V₂W₂Mo₃ (space group C2/m) by r2SCAN meta-GGA => interband contribution to ε_2 at 3 eV 21, interband contribution to ε_2 at 5 eV 20
YMnSi₂ (space group Cmcm) by r2SCAN meta-GGA => compression modulus 121 GPa
Ca₂RhPd₃As₄ (space group P4̄m2) by r2SCAN meta-GGA => average QTAIM atomic volume of Ca 13.9 Å^3, average QTAIM atomic volume of Rh 19.8 Å^3, average QTAIM atomic volume of Pd 19.9 Å^3, average QTAIM atomic volume of As 20.2 Å^3
Ta₅Ru₆Cu (space group Immm) by r2SCAN meta-GGA => C_abs/V of a small sphere in water (400–700 nm) 7.3 μm²/μm³, C_abs/V of a small sphere in water (700–1350 nm) 3.8 μm²/μm³